Computed values

Task: estimate the mBJ result for ordered HgS₀.₂₅Se₀.₇₅ (Cm) (remark: doubtful: the gap is so narrow that the bands may be crossed or inverted).
Answer: computed band gap 0.14 eV

Q: What does PBEsol+D3(BJ) give for In2GaAlO6 (R3) (remark: doubtful: it includes the strain energy of another functional's geometry)?
A: The formation energy from the elements is -2.05 eV atom⁻¹.